Computed values

Crystal  Space group  Theory  Result
MgPd6In8  R-3, no. 148  DFT-r2SCAN  real part of the dielectric function at 633 nm -1.2; absorptive part ε2 of the complex permittivity for 633 nm light 19
YCr6Ge6  Amm2, no. 38  DFT-r2SCAN  bulk elastic modulus 84 GPa